We ran PET-MAD-S 1.6 (machine-learned potential) on orthorhombic Ta3Nb5Pt2 (space group Amm2, #38) and found that its shear modulus (Hill average) is 53.60 GPa, its Young's modulus (Hill average) is 144.3 GPa, its highest zone-centre vibration of the computed cell is 223.0 cm⁻¹, its energy of mixing from Ta4Pt and Nb4Pt in the Fmmm structure is -5.032 meV/atom, its Poisson's ratio (Hill average) is 0.346 and its longitudinal speed of sound in a polycrystal is 4.143 km/s.

We ran DFT (PBEsol) on BaYZn4 (space group C2/m) and found that its volume is 22.8 Å³/atom.

We ran rMS-RPBEl on tetragonal PdCuZn2 (space group P4/mmm, #123) and found that its volume is 13.4 Å³/atom.

We ran HSE06 hybrid DFT on orthorhombic Ba2Cu2In (space group Immm, #71) (lattice fixed to that of Ba2Ag2In) and found that its computed band gap is 0.00 eV.

When monoclinic BaMgH2O2At2 (space group Cm, #8) is calculated with r2SCAN meta-GGA, the formation energy is -1.81 eV/atom.

We ran PET-OMat-S (machine-learned potential) on rhombohedral TiTa3Nb2N6 (space group R32, #155) and found that its shear modulus (Hill average) is 167.2 GPa, its Young's modulus (Hill average) is 427.6 GPa, its elastic constant C11 is 550.4 GPa, its elastic constant C12 is 220.4 GPa, its elastic constant C13 is 193.0 GPa and its elastic constant C33 is 582.0 GPa.

When Be5Cu (space group F-43m) is calculated with DFT-LDA, the Poisson's ratio (Hill average) is 0.111, the longitudinal speed of sound in a polycrystal is 9.613 km/s, the transverse speed of sound in a polycrystal is 6.358 km/s and the elastic Debye temperature is 1030 K.

When cubic Ba2As (space group Fm-3m, #225) is calculated with r2SCAN+D3(BJ), the formation energy is -1.12 eV/atom.

We ran r2SCAN meta-GGA on CrCu5 (space group P4/mmm) (remark: not the ground state; doubtful) and found that its formation energy is 0.17 eV/atom.

When rhombohedral MgCdSe2 (space group R3m, #160) (under uniaxial strain of -2.4% in the [0001] direction) is calculated with B3LYP, the computed smallest direct gap is 2.652 eV.

We ran DFT (PBEsol) on Sr4Ca2P3At3 (space group C2/m) and found that its longitudinal speed of sound in a polycrystal is 3.460 km/s, its transverse speed of sound in a polycrystal is 2.000 km/s and its elastic Debye temperature is 206.2 K.

We ran HSE06 hybrid DFT on rhombohedral GaAl4N2As3 (space group R3m, #160) ((0001)-plane biaxial strain: +1.5%, cell clamped out of plane) and found that its computed band gap is 0.00 eV.

We ran HSE06 hybrid DFT on VTaNbC3 (space group P-3m1) and found that its computed band gap is 0.00 eV.

We ran HSE06 hybrid DFT on tetragonal Ba4CoCuAg2N2 (space group I4/mmm, #139) and found that its volume is 24.6 Å³/atom.

We ran Hartree-Fock on KS (space group P63/mmc) and found that its lowest optical phonon at the zone centre (negative if imaginary) is 50.35 cm⁻¹.

When monoclinic Sr2ZnCd3Pb2Si2 (space group C2, #5) is calculated with PET-OMat-S (machine-learned potential), the formation energy is -0.17 eV/atom.